r2SCAN meta-GGA gives the ScPdAg (100) surface in I4mm (t_film = 8.5 Å) a calculated band gap of 0.0 eV.

HSE06 hybrid DFT predicts that the Al₅P₂As₃ (100) surface in C2 (t_film = 8.8 Å) has a calculated band gap of 0.8 eV.

DFT (PBEsol) gives the Ti₂TaFe (110) surface in P4/mmm (t_film = 10.5 Å) a calculated band gap of 0.0 eV.

r2SCAN meta-GGA predicts that KCd₂F₅ in Immm has a calculated band gap of 4.1 eV.